free-standing (112) slab of tetragonal (P42/nmc) HfO2 with 8 cation layers, bare slab, Miller indices for a 3.6 × 3.6 × 5.2 Å cell by r2SCAN+rVV10 (remark: not checked against measurements; it may have no barrier to the lower form; only metastable) → effective CN in cation plane 7, counted from the surface of higher vacuum energy 6.6, effective CN in cation plane 8, counted from the surface of higher vacuum energy 5.2
free-standing (110) slab of monoclinic (P21/c) Hf0.5Zr0.5O2 with 8 cation layers, alternating Hf and Zr planes, 1 H2O adsorbed per 38 Å² cell on each surface by r2SCAN+rVV10 (remark: not checked against measurements; sensitive to the arrangement of H) → effective CN in cation plane 7, counted from the surface of higher vacuum energy 6.7, effective CN in cation plane 8, counted from the surface of higher vacuum energy 5.9
a free-standing (111) film of 8 cation layers cut from polar orthorhombic (Pca21) ZrO2, polar axis c, with 1 × (F⁻ added on the positive face and O replaced by F on the negative face) per 46 Å² cell by r2SCAN+rVV10 (remark: not checked against measurements) → layer-resolved ECoN, cation layer 7 from the positive (P+) polar surface 6.7, layer-resolved ECoN, cation layer 8 from the positive (P+) polar surface 5.8